Simulation summary

| crystal | case | theory | remark | result |
|---|---|---|---|---|
| bare Mo(110) | reaction Ru(EtCp)(dmpd) → C14H19Ru* + H* (by C-H scission; Ru(EtCp)(dmpd) = (2,4-dimethylpentadienyl)(ethylcyclopentadienyl)ruthenium), 1.12 nm² cell, gas at 10 Pa | transition-state theory on optB88-vdW//r²SCAN+rVV10 | r2SCAN+rVV10 missed its lab check on sticking probabilities; a lower path may exist | decadic logarithm of the reverse reaction rate constant, k in s⁻¹, at 250 °C 2.3; log10 of the reactive uptake coefficient at 250 °C 0.0 |
| amorphous Al2O3 with 7.2 OH/nm² | reaction O-H* + Hf(NMe2)4 → O-Hf(NMe2)3* + HNMe2 (Hf(NMe2)4 = tetrakis(dimethylamido)hafnium) at a full inhibitor layer of bis(dimethylamino)dimethylsilane (bound by SiMe2(NMe2)2 + H* → SiC4H12N* + C2H7N; 1.8 per nm²), 10 Pa gas pressure, 1.11 nm² cell | transition-state theory on ωB97M-V//r²SCAN+rVV10 | not checked against measurements; from a constrained structure, not a true saddle; one patch of a glass that a learned potential made; the slab has a lower form; the top may be a constrained point on the way into the layer; with estimated vibrations | Arrhenius E_a of the reaction from the adsorbed state at 250 °C 0.25 eV; log10 of the rate constant from the adsorbed state in s⁻¹ at 250 °C 5.8; decadic logarithm of the reverse reaction rate constant, k in s⁻¹, at 250 °C 2.9; log10 of the reactive uptake coefficient at 250 °C -7.5 |
| distorted bare cubic TaN(100) surface | reaction HfCpCl3 → C5H4Cl3Hf* + H* (by C-H scission, with the H going to the surface's N; HfCpCl3 = trichloro(cyclopentadienyl)hafnium), 1.54 nm² of surface per supercell | r²SCAN+rVV10 | not checked against measurements; a structure isn't fully relaxed; the ideal slab's distortion is peculiar to this cell | reaction energy to the adsorbed products relative to the separated reactants (annealed surface) -3.13 eV |
| amorphous WO3, OH coverage 4.1 nm⁻² (native WOx model) | HfCl4 adsorbed on a full inhibitor layer of butylphosphonic acid (bound by BuPO3H2 + OH* → PC4H10O3* + H2O; 1.4 per nm²), less one molecule per cell,, 1.46 nm² of surface per supercell | r²SCAN+rVV10 | not checked against measurements; one patch of a glass that a learned potential made | adsorption energy for molecular (undissociated) adsorption, negative if favorable -1.17 eV |
| Si0.5Ge0.5(100)-(2×1), with one Cl on each dimer atom | reaction Cl* + Si3H8 → H* + SiH(SiH3)2Cl, 1.22 nm² cell | optB88-vdW//r²SCAN+rVV10 | not checked against measurements; one random arrangement of the alloy | energy of the adsorbed products relative to the separated reactants -0.67 eV; reaction energy to the fully separated products, referenced to the separated reactants -0.13 eV; product desorption energy 0.54 eV |
| methylated amorphous SiO2 with 2.8 × 10¹⁴ Si-CH3/cm² and 1.4 × 10¹⁴ OH/cm² (SiOCH model) | reaction Ru(tmm)(CO)3 → Ru(tmm)(CO)2* + CO (Ru(tmm)(CO)3 = tricarbonyl(trimethylenemethane)ruthenium) at a full inhibitor layer of (3-aminopropyl)triethoxysilane (bound by APTES + H* → SiC7H18NO2* + C2H6O; 0.7 per nm²), 1.45 nm² of surface per supercell | r²SCAN+rVV10 | one patch of a glass that a learned potential made; the slab may have a lower form | net Bader charge of the reacting O atom at the TS -1.67 e; net Bader charge of the reacting Ru atom at the TS 0.85 e; net Bader charge of the reacting C atom at the TS 1.17 e |
| 0.50 ML O/W(110) in the (2×1) phase (3-fold hollow sites) | reaction Hf(NMe2)4 → C8H23HfN4* + H* (by C-H scission, on the surface's metal atoms; Hf(NMe2)4 = tetrakis(dimethylamido)hafnium) at a full inhibitor layer of aniline (bound by aniline → C6H6N* + ½ H2; 3.5 per nm²), 1.70 nm² of surface per supercell | rev-vdW-DF2//r²SCAN+rVV10 | not checked against measurements; a product has no bond to the surface, and might desorb | energy of the adsorbed products relative to the separated reactants 0.11 eV |
| clean (100) surface of TiN | reaction Cu(dmap)2 → Cu(dmap)* + dmap* (Cu(dmap)2 = bis(1-dimethylamino-2-propoxo)copper), 1.78 nm² of surface per supercell | r²SCAN+rVV10 | this method missed its lab check on barriers; a higher saddle may lie on the way; a lower path may exist; a structure isn't fully relaxed; the adsorbed molecule has a nearly broken bond | activation energy from the adsorbed state 0.78 eV |
| disordered RuO2 layer on Ru(0001), with 3.8 OH per nm² (a model of ruthenium's native oxide) | reaction Ru(chd)(CO)3 → RuC9H8O3* (in which its C bonds to the surface's O; Ru(chd)(CO)3 = tricarbonyl(1,3-cyclohexadiene)ruthenium), 1.57 nm² of surface per supercell | RPBE//r²SCAN+rVV10 | r2SCAN+rVV10 missed its lab check on barriers; its electronic state is in doubt; one patch of a glass that a learned potential made | transition-state energy referenced to the reactants at infinite separation 1.06 eV |
| bare Ru(0001) surface | tricarbonyl(trimethylenemethane)ruthenium adsorbed on a full inhibitor layer of octylphosphonic acid (bound by OctPO3H2 → PC8H18O3* + ½ H2; 5.7 per nm²), 1.57 nm² of surface per supercell | rev-vdW-DF2//r²SCAN+rVV10 | not checked against measurements | adsorption energy for molecular (undissociated) adsorption, negative if favorable -0.30 eV |
| amorphous HfO2 with 6.7 OH/nm² | tetrakis(dimethylamido)hafnium adsorbed on a full inhibitor layer of benzotriazole (bound by benzotriazole + OH* → C6H4N3* + H2O; 4.2 per nm²), less one molecule per cell,, 1.19 nm² of surface per supercell | transition-state theory on optB88-vdW//r²SCAN+rVV10 | not checked against measurements; one patch of a glass that a learned potential made; with estimated vibrations | Arrhenius activation energy of molecular desorption at 250 °C 0.93 eV; log10[k_des,mol (s⁻¹)] at 150 °C 8.0; log10[k_des,mol (s⁻¹)] at 250 °C 10.1; log10[k_des,mol (s⁻¹)] at 350 °C 11.5 |
| bare Cu(111) surface | bis(ethylcyclopentadienyl)ruthenium adsorbed on a full inhibitor layer of (dimethylamino)dimethyl(octyl)silane (bound by SiMe2(nOct)(NMe2) → SiC12H28N* + ½ H2; 1.3 per nm²), less one molecule per cell,, 10 Pa gas pressure, 1.48 nm² cell | transition-state theory on optB88-vdW//r²SCAN+rVV10 | not checked against measurements; with estimated vibrations | log10 of the equilibrium fractional coverage by the intact molecule at 250 °C, ignoring reactions -0.3 |
| bare Ru(0001) versus 4H-SiC(0001), with one OH on each top Si atom | initial uptake of (1-ethyl-1,4-cyclohexadiene)(ethylbenzene)ruthenium with no inhibitor, precursor gas at 10 Pa | transition-state theory on rev-vdW-DF2//r²SCAN+rVV10 (no better than guessing on published processes) | this method missed its lab check on sticking probabilities; first steps on ideal surfaces, not a film's selectivity; the limits are for a further step that takes 1 s or no time; this approach missed its lab check on selectivity; uptake on Ru(0001) may be too high; uptake on hydroxylated SiC is rough | lower-bound log₁₀ uptake-rate ratio, Ru(0001)/hydroxylated SiC, at 150 °C 19.9; lower-bound log₁₀ uptake-rate ratio, Ru(0001)/hydroxylated SiC, at 250 °C 17.1; lower-bound log₁₀ uptake-rate ratio, Ru(0001)/hydroxylated SiC, at 350 °C 15.2; log₁₀ of uptake rate on Ru(0001) over hydroxylated SiC (upper limit, 150 °C) 27.8; log₁₀ of uptake rate on Ru(0001) over hydroxylated SiC (upper limit, 250 °C) 25.4; log₁₀ of uptake rate on Ru(0001) over hydroxylated SiC (upper limit, 350 °C) 22.2 |
| hydroxylated monoclinic ZrO2 (-111) surface with a bridging OH density of 4.5 nm⁻² | tetrakis(dimethylamido)zirconium adsorbed on a full inhibitor layer of acetylacetone (enol) (bound by Hacac + OH* → C5H7O2* + H2O; 3.0 per nm²), 1.33 nm² of surface per supercell | transition-state theory on r²SCAN+rVV10 | not checked against measurements; with estimated vibrations | log10[k_des,mol (s⁻¹)] at 150 °C 12.4 |
| Cu2O(100) with 5.6 bridging OH per nm² (a model of copper's native oxide) | reaction O-[C6H11]* + Ru(EtCp)2 → O-Ru(EtCp)* + [C6H11]EtCp (Ru(EtCp)2 = bis(ethylcyclopentadienyl)ruthenium) at a full inhibitor layer of 3-hexyne (bound by hexyne + H* → C6H11*; 2.8 per nm²), less one molecule per cell,, 1.43 nm² cell, gas at 10 Pa | transition-state theory on r²SCAN+rVV10 | not checked against measurements; from a constrained structure, not a true saddle; with estimated vibrations | log10 A (s⁻¹), reaction from the adsorbed state, 250 °C 13.5; log10 of the rate constant from the adsorbed state in s⁻¹ at 250 °C -23.3 |
| bare Ru(0001) versus α-cristobalite SiO2(101) with 4.9 single silanols per nm² | initial uptake of tricarbonyl(trimethylenemethane)ruthenium with no inhibitor, precursor at 10 Pa | transition-state theory on r²SCAN+rVV10 (no better than guessing on published processes) | this method missed its lab check on sticking probabilities; first steps on ideal surfaces, not a film's selectivity; the limits are for a further step that takes 1 s or no time; this approach missed its lab check on selectivity; uptake on Ru(0001) may be too high; uptake on hydroxylated cristobalite may be too low | lower limit of log10 of the uptake rate on Ru(0001) over that on hydroxylated cristobalite (250 °C) 10.6; lower limit of log10 of the uptake rate on Ru(0001) over that on hydroxylated cristobalite (350 °C) 9.7; upper limit of log10 of the uptake rate on Ru(0001) over that on hydroxylated cristobalite (250 °C) 12.3; upper limit of log10 of the uptake rate on Ru(0001) over that on hydroxylated cristobalite (350 °C) 13.1 |